Q: What does r²SCAN give for a potassium-for-nickel substitution in nickel disilicide [Fm-3m]?
A: The QTAIM atomic charge q(K) is 0.62 e, the μ(K) is 0 Bohr magnetons, the relaxation volume ΔV_rel is 23.5 Å³, the shortest potassium-nickel distance is 2.80 Å and the shortest potassium-silicon distance is 2.85 Å.

Task: estimate the r²SCAN result for K_i in amorphous TaB₂ (relaxed from the largest voids, mean over sites) (remark: a learned potential made the glass).
Answer: electrons lost by K at the lowest-barrier hop's transition state (Bader analysis) 0.52 e, Bader atomic volume of K at the saddle point of the lowest-barrier jump 12.7 Å³, K magmom at the transition state of the easiest hop 0 Bohr magnetons and nearest-neighbor distance of K at the saddle point of the lowest-barrier hop 2.40 Å

Q: What does r²SCAN give for K migration by the vacancy mechanism in CoSi2 [Fm-3m] (on Si's site, paired with a vacancy of Si)?
A: The Bader charge of K in the lowest-energy configuration is 0.68 e, the magnetic moment of K in the lowest-energy state is 0 Bohr magnetons, the relaxation volume Ω_rel of the lowest-energy state is 6.3 Å³, the shortest K-Si distance in the lowest-energy state is 3.09 Å and the shortest K-Co distance in the lowest-energy state is 3.19 Å.

Task: estimate the r²SCAN result for a potassium-for-titanium substitution in Ti₂AlN [P6₃/mmc].
Answer: QTAIM atomic charge q(K) 0.55 e, μ(K) 0 Bohr magnetons, relaxation volume ΔV_rel 15.7 Å³, shortest potassium-nitrogen distance 2.56 Å, shortest potassium-aluminum distance 2.84 Å and shortest potassium-titanium distance 3.10 Å